| Formula | System | Theory | Remark | Result |
|---|---|---|---|---|
| gas-phase reaction SiMe2Cl2 + NH3 → SiMeCl2(NH2) + CH4 | - | r²SCAN-D4//PBE0-D3(BJ) | not checked against measurements; the barrier from the reactants' complex may be much higher | one-step activation enthalpy at 298 K relative to the separated reactants 185.8 kJ/mol |
| gas-phase ligand exchange between PtCl2(CO)2 and Zn(C2H5)2 to form Pt(C2H5)Cl(CO)2 and Zn(C2H5)Cl | - | r²SCAN-D4//ωB97X-D3(BJ) | not checked against measurements | activation enthalpy ΔH‡ at 298 K for the singlet pathway from isolated reactants 10.1 kJ/mol |
| the gas-phase reaction Sc(OMe)3 → ScH(OMe)2 + HCHO | - | CCSD(T)//PBE0-D3(BJ) | not checked against measurements; the saddle lies below the separated products | enthalpy of activation at 298 K (one step) 180.7 kJ/mol |
| the gas-phase oxidative addition Rh(MeCp) + H2O → RhH(MeCp)(OH) | - | r²SCAN-D4//ωB97X-D3(BJ) | the same calculation in ωB97M-V missed its lab check on activation energies | enthalpy barrier at 298 K with respect to the free reactants on the triplet potential energy surface -10.3 kJ/mol |
| the gas-phase reaction Cu(hfac)2 + H2 → CuH(hfac) + Hhfac | hfac: hexafluoroacetylacetonato | PBE0-D3(BJ) | not checked against measurements; the saddle lies below the separated products; oxidative addition wasn't searched | one-step activation enthalpy at 298 K relative to the separated reactants 114.1 kJ/mol; ΔS^‡ of the elementary step at 298 K and 1 bar, vs. separated reactants -94 J/(mol K) |
| homogeneous gas-phase protolytic reaction between MoOCl4 and H2O2 producing MoO(OOH)Cl3 and HCl | - | PW6B95-D3(BJ)//ωB97X-D3(BJ) | the same calculation in ωB97M-V missed its lab check on activation energies | activation enthalpy ΔH‡ at 298 K for the singlet pathway from isolated reactants 24.8 kJ/mol |
| gas-phase reaction between SiHCl3 and SiCl2 yielding the insertion product SiHCl2SiCl3 | - | r²SCAN-D4//ωB97X-D3(BJ) | the same calculation in ωB97M-V missed its lab check on activation energies | activation enthalpy ΔH‡ at 298 K for the singlet pathway from isolated reactants 29.2 kJ/mol |
| gas-phase reaction Mo(NMe2)4 + NH3 → Mo(NH2)(NMe2)3 + HNMe2 | - | CCSD(T)//PBE0-D3(BJ) | not checked against measurements; the barrier from the reactants' complex may be much higher | one-step activation enthalpy at 298 K relative to the separated reactants 44.8 kJ/mol |
| gas-phase reaction AlH3(NEtMe2) → AlH(NEtMe2) + H2 | - | CCSD(T)//PBE0-D3(BJ) | not checked against measurements | enthalpy of activation at 298 K (one step) 268.1 kJ/mol |
| homogeneous gas-phase protolytic reaction between BBr3 and N2H4 producing BBr2NHNH2 and HBr | - | r²SCAN-D4//ωB97X-D3(BJ) | the same calculation in ωB97M-V missed its lab check on activation energies | activation enthalpy ΔH‡ at 298 K for the singlet pathway from isolated reactants -32.7 kJ/mol |
| the gas-phase reaction AlH2Br → AlH + HBr | - | ωB97M(2)//PBE0-D3(BJ) | not checked against measurements | enthalpy of activation at 298 K (one step) 289.1 kJ/mol |
| the gas-phase protolysis WOF4 + CH3OH → WO(CH3O)F3 + HF | - | PW6B95-D3(BJ)//ωB97X-D3(BJ) | the same calculation in ωB97M-V missed its lab check on activation energies | activation enthalpy ΔH‡ at 298 K for the singlet pathway from isolated reactants 0.0 kJ/mol |
| homogeneous gas-phase protolytic reaction between SiHCl3 and CH3CH(CH3)OH producing SiHCl2OCH(CH3)2 and HCl | - | r²SCAN-D4//ωB97X-D3(BJ) | the same calculation in ωB97M-V missed its lab check on activation energies | activation enthalpy ΔH‡ at 298 K for the singlet pathway from isolated reactants 31.2 kJ/mol |
| gas-phase reaction Se(OEt)2 → Se(OH)(OEt) + C2H4 | - | CCSD(T)//PBE0-D3(BJ) | not checked against measurements | enthalpy of activation at 298 K (one step) 245.7 kJ/mol |
| gas-phase reaction GaMe2(OEt) → GaHMe2 + MeCHO | - | PBE0-D3(BJ) | not checked against measurements; the saddle lies below the separated products | enthalpy of activation at 298 K (one step) 124.8 kJ/mol; activation entropy ΔS‡ at T = 298 K and p = 1 bar for a single step -10 J/(mol K) |
| gas-phase reaction TaBr5 + SiH4 → TaHBr4 + SiH3Br | - | CCSD(T)//PBE0-D3(BJ) | not checked against measurements | one-step activation enthalpy at 298 K relative to the separated reactants 70.8 kJ/mol |
| gas-phase reaction Ge(NiPr2)4 → Ge(NHiPr)(NiPr2)3 + propene | - | r²SCAN-D4//PBE0-D3(BJ) | not checked against measurements | enthalpy of activation at 298 K (one step) 250.5 kJ/mol |
| the gas-phase reaction Hf(NMe2)3(OEt) → Hf(NMe2)3(OH) + C2H4 | - | ωB97M(2)//PBE0-D3(BJ) | not checked against measurements | enthalpy of activation at 298 K (one step) 276.6 kJ/mol |
| gas-phase reaction Al(CH3CH(CH3)O)(CH3)2 + SiF(OH)(OSiH3)2 → Al(OSiF(OSiH3)2)(CH3CH(CH3)O)(CH3) + CH4 | second reactant: a molecular model of a silanol beside a fluoride; surface modeled: silica | r²SCAN-D4//ωB97X-D3(BJ) | not checked against measurements | activation enthalpy ΔH‡ at 298 K for the singlet pathway from isolated reactants -52.7 kJ/mol |
| gas-phase reaction Al(CH3CH(CH3)O)(CH3)2 + Si(OCH3)(OSiH3)3 → Al(OSi(OSiH3)3)(CH3)2 + CH3CH(CH3)OCH3 | second reactant: a molecular model of a methoxy group; surface modeled: silica | r²SCAN-D4//ωB97X-D3(BJ) | not checked against measurements | activation enthalpy ΔH‡ at 298 K for the singlet pathway from isolated reactants 91.0 kJ/mol |
| gas-phase reaction TaCl4(NEt2) → TaHCl4 + EtN=CHMe | - | ωB97M-V//PBE0-D3(BJ) | not checked against measurements; the saddle lies below the separated products | enthalpy of activation at 298 K (one step) 171.8 kJ/mol; single-step barrier height in Gibbs free energy at 298 K and 1 bar 173 kJ/mol; single-step barrier height in Gibbs free energy at 500 K and 1 bar 174 kJ/mol; single-step barrier height in Gibbs free energy at 700 K and 1 bar 174 kJ/mol |
| gas-phase reaction AlCl2(NiPr2) → AlCl2(NHiPr) + propene | - | ωB97M-V//PBE0-D3(BJ) | not checked against measurements | enthalpy of activation at 298 K (one step) 290.2 kJ/mol; single-step barrier height in Gibbs free energy at 298 K and 1 bar 289 kJ/mol; single-step barrier height in Gibbs free energy at 500 K and 1 bar 289 kJ/mol; single-step barrier height in Gibbs free energy at 700 K and 1 bar 288 kJ/mol |
| gas-phase protolysis Rh(Me-amd)(CO)2 + CH3OH → Rh(CH3O)(CO)2 + HMe-amd | HMe-amd: N,N'-dimethylacetamidine, Me-amd: N,N'-dimethylacetamidinate | ωB97M-V//ωB97X-D3(BJ) | this method missed its lab check on activation energies; the saddle lies below the separated products | activation enthalpy ΔH‡ at 298 K for the singlet pathway from isolated reactants 15.0 kJ/mol |
| the gas-phase reaction MoF5 + SiH4 → MoHF4 + SiH3F | - | r²SCAN-D4//PBE0-D3(BJ) | not checked against measurements | one-step activation enthalpy at 298 K relative to the separated reactants 41.1 kJ/mol |
| homogeneous gas-phase protolytic reaction between Co(CH2CHCH2)(CO)3 and HCOOH producing Co(HCOO)(CO)3 and CH3CHCH2 | - | r²SCAN-D4//ωB97X-D3(BJ) | the same calculation in ωB97M-V missed its lab check on activation energies | enthalpy barrier at 298 K with respect to the free reactants on the triplet potential energy surface 132.2 kJ/mol |
| bimolecular oxidative-addition reaction between MoI4(g) and NH3(g) producing MoH(NH2)I4(g) | - | CCSD(T)//ωB97X-D3(BJ) | the same calculation in ωB97M-V missed its lab check on activation energies; its basis overbinds saddles with such heavy atoms, so the barrier is probably too low | activation enthalpy ΔH‡ at 298 K for the singlet pathway from isolated reactants 135.0 kJ/mol |
| gas-phase reaction MoOCl4 + Si(OH)2(OSiH3)2 → MoO(OSi(OH)(OSiH3)2)Cl3 + HCl | second reactant: a molecular model of a geminal silanol; surface modeled: silica | PBE0-D3(BJ)//ωB97X-D3(BJ) | not checked against measurements | activation enthalpy ΔH‡ at 298 K for the singlet pathway from isolated reactants 0.3 kJ/mol |
| gas-phase reaction MoOCl4 + HF → MoOFCl3 + HCl | - | CCSD(T)//PBE0-D3(BJ) | not checked against measurements; the barrier from the reactants' complex may be much higher | one-step activation enthalpy at 298 K relative to the separated reactants 28.3 kJ/mol |
| gas-phase reaction Ta(N(CH3)2)5 → TaH(N(CH3)2)4 + CH3NCH2 | - | ωB97M-V//PBE0-D3(BJ) | this method missed its lab check on main-group barriers; the saddle lies below the separated products | activation enthalpy at 298 K (one step) 152.0 kJ/mol |
| gas-phase reaction TiMe4 + HF → TiMe3F + CH4 | - | ωB97M-V//PBE0-D3(BJ) | not checked against measurements; the reactants first form a complex; the barrier from the reactants' complex may be much higher | one-step activation enthalpy at 298 K relative to the separated reactants -8.6 kJ/mol; one-step Gibbs activation energy at 298 K and 1 bar with respect to the free reactants 33 kJ/mol; one-step Gibbs activation energy at 500 K and 1 bar with respect to the free reactants 60 kJ/mol; one-step Gibbs activation energy at 700 K and 1 bar with respect to the free reactants 88 kJ/mol |
| homogeneous gas-phase protolytic reaction between TiF4 and N2H4 producing Ti(NH2NH)F3 and HF | - | r²SCAN-D4//ωB97X-D3(BJ) | the same calculation in ωB97M-V missed its lab check on activation energies; the saddle lies below the separated products | activation enthalpy ΔH‡ at 298 K for the singlet pathway from isolated reactants 22.2 kJ/mol |
| formation of AlCl2 and HCl from AlCl3 and a free H atom via gas-phase abstraction | - | PW6B95-D3(BJ)//ωB97X-D3(BJ) | the same calculation in ωB97M-V missed its lab check on activation energies | enthalpy of activation at 298 K (doublet pathway, from separated reactants) 50.1 kJ/mol |